{"formula": "NiPtZn3", "sg": "C2/c, No. 15", "xc": "DFT (r2SCAN)", "volume-normalized absorption cross section of a small nanosphere in water (400–700 nm) [μm²/μm³]": 19, "volume-normalized absorption cross section of a small nanosphere in water (700–1350 nm) [μm²/μm³]": 5.2}
{"formula": "ScIrSb", "sg": "Pnma, No. 62", "xc": "DFT (r2SCAN)", "volume-normalized absorption cross section of a small nanosphere in water (400–700 nm) [μm²/μm³]": 13, "volume-normalized absorption cross section of a small nanosphere in water (700–1350 nm) [μm²/μm³]": 6.7}
{"formula": "SrIrSb2", "sg": "Cmcm, No. 63", "xc": "r2SCAN+rVV10", "volume-normalized absorption cross section of a small nanosphere in water (400–700 nm) [μm²/μm³]": 19, "volume-normalized absorption cross section of a small nanosphere in water (700–1350 nm) [μm²/μm³]": 9.5}
{"formula": "Sc5Rh4Sn", "sg": "P4/mmm", "xc": "DFT (r2SCAN)", "volume-normalized absorption cross section of a small nanosphere in water (400–700 nm) [μm²/μm³]": 18, "volume-normalized absorption cross section of a small nanosphere in water (700–1350 nm) [μm²/μm³]": 5.2}
{"formula": "ordered Mg0.2Zn0.8Pt3", "sg": "P4/mmm, No. 123", "xc": "DFT (r2SCAN)", "volume-normalized absorption cross section of a small nanosphere in water (400–700 nm) [μm²/μm³]": 14, "volume-normalized absorption cross section of a small nanosphere in water (700–1350 nm) [μm²/μm³]": 3.8}
{"formula": "Ta2Nb2Pd", "sg": "I4/mmm, No. 139", "xc": "DFT (r2SCAN)", "volume-normalized absorption cross section of a small nanosphere in water (400–700 nm) [μm²/μm³]": 14, "volume-normalized absorption cross section of a small nanosphere in water (700–1350 nm) [μm²/μm³]": 3.2}
{"formula": "TiNi9As2", "sg": "P4/mmm, No. 123", "xc": "DFT (r2SCAN)", "volume-normalized absorption cross section of a small nanosphere in water (400–700 nm) [μm²/μm³]": 13, "volume-normalized absorption cross section of a small nanosphere in water (700–1350 nm) [μm²/μm³]": 2.7}
{"formula": "AgZr4Se8", "sg": "R-3m, No. 166", "xc": "r2SCAN+rVV10", "volume-normalized absorption cross section of a small nanosphere in water (400–700 nm) [μm²/μm³]": 14, "volume-normalized absorption cross section of a small nanosphere in water (700–1350 nm) [μm²/μm³]": 1.2}
{"formula": "Sr2Au3InGe4", "sg": "P-4m2", "xc": "DFT (r2SCAN)", "volume-normalized absorption cross section of a small nanosphere in water (400–700 nm) [μm²/μm³]": 17, "volume-normalized absorption cross section of a small nanosphere in water (700–1350 nm) [μm²/μm³]": 7.3}
{"formula": "BaCu2Si", "sg": "Pmmn, No. 59", "xc": "DFT (r2SCAN)", "volume-normalized absorption cross section of a small nanosphere in water (400–700 nm) [μm²/μm³]": 22, "volume-normalized absorption cross section of a small nanosphere in water (700–1350 nm) [μm²/μm³]": 5.5}
{"formula": "MgTaRhIr", "sg": "F-43m, No. 216", "xc": "DFT (r2SCAN)", "volume-normalized absorption cross section of a small nanosphere in water (400–700 nm) [μm²/μm³]": 11, "volume-normalized absorption cross section of a small nanosphere in water (700–1350 nm) [μm²/μm³]": 7.0}
{"formula": "MoRhIr6", "sg": "P-6m2, No. 187", "xc": "DFT (r2SCAN)", "volume-normalized absorption cross section of a small nanosphere in water (400–700 nm) [μm²/μm³]": 7.8, "volume-normalized absorption cross section of a small nanosphere in water (700–1350 nm) [μm²/μm³]": 3.0}